## Ga5Al2As5Sb2 (Cm), neutral Sb vacancy (next to 4 Ga), 42-atom cell
LDA results
remark: doubtful
net spin moment of the cell: 0.387 μB
largest spin moment on one atom: 0.084 μB

## MnIr5 (Cmmm, #65)
SevenNet-l3i5 (machine-learned potential) results
lowest optical phonon at the zone centre (negative if imaginary): 90.25 cm⁻¹

## ZrCrTa2C4 (C2/m)
r2SCAN results
volume: 11 Å³ per atom

## In3B2P2As3 (Cm, #8), point defect Si(As) (next to 1 B), 1 out of 9
BEEF-vdW results
remark: doubtful: it includes the strain energy of another functional's geometry
substitution energy: 0.7 eV

## In5Al (Cmmm, #65)
PBEsol results
volume: 24 Å³ per atom

## SrPtCuZn (R3m), Hg substituting for Zn, 1 in 8
r2SCAN results
substitution energy: 0.6 eV

## ZrPdIn2 (P4/mmm, #123), (110) facet, t_film = 4.5 Å
r2SCAN+D3(BJ) results
calculated band gap: 0.0 eV

## Cd4Mg3ZnO8 (P1, #1)
LDA results
calculated band gap: 0.7 eV

## Y3CBi (P63/mmc), (10-10) surface, 5.8 Å film
PBEsol results
work function: 3.5 eV

## FeCo4Pt (P6/mmm)
MACE-MPA-0 (machine-learned potential) results
formation energy: 0.0 eV per atom

## Sc2CF2 (R-3m, #166)
r2SCAN+D3(BJ) results
calculated smallest direct gap: 1.693 eV

## V2Cu5Ni (P-4m2)
PBEsol results
volume: 12 Å³ per atom

## pentatitanium trisilicide (P6_3/mcm, #193)
rVV10 results
density of states within about 0.4 eV of the Fermi level: 0.727 states/eV per atom

## MgZn2S3 (I-4m2, #119)
revTPSS results
calculated widest gap near the Fermi level: 2.634 eV
calculated gap between filled and empty levels: 2.634 eV

## SrRu2O6 (P-31m), F substituting for O, 1 in 18
rev-vdW-DF2 results
net spin moment of the cell: 1.044 μB
largest spin moment on one atom: 0.728 μB

## 1T'-tantalum(IV) telluride, point defect Se(Te) (site 3 of 3), 1 out of 18
vdW-DF-cx results
remark: doubtful: it includes the strain energy of another functional's geometry
substitution energy: -0.8 eV